Computed values

a-Al<sub>2</sub>O<sub>3</sub> (7.2 F/nm²), surface Al atom (bonded to 2 F and O, and to F of the adsorbate; 0.2 Å below the adsorbate-free surface's top heavy atom) beside intact adsorbed BF3, adsorbed at an areal density of 0.90/nm²
functional: r2SCAN ΔSCF on r2SCAN+rVV10 geometries
remark: its lab check passed, but had no case like this; one small patch, and a learned potential made the glass; the surface is metastable, as it has a lower form; its calibration, in a metal, may not carry over; a bond of the surface opens
E<sub>B</sub>(Al 2p3/2) (adsorbate-free surface E<sub>vac</sub> = 0, calibrated to one experimental line): 81.31 eV